Computed values

crystal & symmetry & case & functional & remark & result \\
\hline
BaTa2O3(PO4)2 & R-3m & electrons & r2SCAN + SOC & - & Seebeck coefficient at 300 K (doping 1e+18 per cm³) -516 μV/K; Seebeck coefficient at 300 K (doping 1e+19 per cm³) -319 μV/K; Seebeck coefficient at 300 K (doping 1e+20 per cm³) -134 μV/K; Seebeck coefficient at 300 K (doping 1e+21 per cm³) -83 μV/K \\
Hg4Te3Se & Pmn2_1 & conduction-band electrons & r2SCAN + SOC & The undoped crystal's own electrons and holes change the coefficient by 10 μV/K or more up to 10¹⁸ per cm³ at 300 K, up to 10¹⁹ at 600 K and up to 10¹⁹ at 900 K, and the second set's often at heavier doping and lower temperature too. Those values hang on the gap, and on giving electrons and holes the same relaxation time. r2SCAN usually makes a gap too narrow. HSE06 gives these bands no gap & highest power factor over relaxation time (with a coefficient of at least 100 microvolt per K, 300 K) 1.1 ×10¹⁰ W/(m K² s) \\
VOBr & Pmmn & - & r2SCAN+U+rVV10 and HSE06 & - & highest polar longitudinal frequency 713 cm-1 \\
BaMg2S3 & Immm & - & r2SCAN & - & vibrational free energy (50 K) 37 meV/atom; vibrational free energy (100 K) 34 meV/atom; vibrational free energy (200 K) 17 meV/atom; vibrational free energy (298 K) -10 meV/atom; vibrational free energy (600 K) -133 meV/atom; vibrational free energy (1000 K) -356 meV/atom \\